We ran B3LYP-D4/C-PCM on the third intermediate in the aqueous cleavage of the Si-N bond of Si(OH)F2-NHSiH3 (a cluster model of silicon nitride) by F⁻ with NH4⁺ (3 further explicit waters, etchant at 1 mol/L, its parts already together, associative path; at this point: adduct) and found that its Si-N distance (bond to the leaving group) is 2.061 Å. We ran B3LYP-D4/C-PCM on transition state 1 of Si-N bond cleavage in Si(OH)F₂-NHSiH₃, modelling silicon nitride, by HF with HCl in water (3 further explicit waters, etchant at 1 mol/L, its parts already together, associative path; at this point: Si-F forms and H transfer) and found that its Si-N distance (bond to the leaving group) is 1.791 Å, its magnitude of the imaginary frequency is 230 cm-1, its Si-F distance (forming bond) is 2.281 Å and its angle between the forming bond and the bond to the leaving group is 80 degrees. When aqueous SiF2-NH in the ring SiF2NH(SiH2NH) (before any attack on the bond shown by the dash) is calculated with B3LYP-D4/C-PCM, the Si-N distance (bond to the leaving group) is 1.693 Å. We ran B3LYP-D4/C-PCM on intermediate no. 3 in the aqueous reaction of the OH⁻ anion that cleaves the Si-N bond of Si(NH₂)₃-NH₂, a silicon-nitride cluster model (6 further explicit waters, etchant at 1 mol/L, associative path; at this point: adduct) and found that its Si-N distance (bond to the leaving group) is 2.161 Å, its Si-O distance (new bond) is 1.715 Å and its angle between the new bond and the bond to the leaving group is 179 degrees. When the first intermediate in the aqueous cleavage of the Si-N bond of Si(OH)F2-NHSiH3 (a cluster model of silicon nitride) by HF2⁻ with NH4⁺ (3 further explicit waters, etchant at 1 mol/L, its parts already together, associative path; at this point: adduct) is calculated with B3LYP-D4/C-PCM, the Si-N distance (bond to the leaving group) is 1.747 Å. When the first intermediate in the cleavage of the Si–N bond of the SiCN cluster model Si(CH₃)(NH₂)₂-NHSiH₃ by H₂PO₄⁻ in water (3 further explicit waters, etchant at 1 mol/L, associative path; at this point: adduct) is calculated with B3LYP-D4/C-PCM, the Si-N distance (bond to the leaving group) is 1.743 Å, the Si-O distance (new bond) is 1.776 Å and the angle between the new bond and the bond to the leaving group is 88 degrees. We ran B3LYP-D4/C-PCM on the third transition state in the aqueous cleavage of the Si-N bond of Si(OSiH3)2(NH2)-NHSiH3 (a cluster model of silicon oxynitride) by HF with H3PO4 (3 further explicit waters, etchant at 1 mol/L, its parts already together, associative path; at this point: Si-F forms and H transfer) and found that its Si-N distance (bond to the leaving group) is 1.942 Å, its magnitude of the imaginary frequency is 67 cm-1, its Si-F distance (forming bond) is 2.741 Å and its angle between the forming bond and the bond to the leaving group is 75 degrees.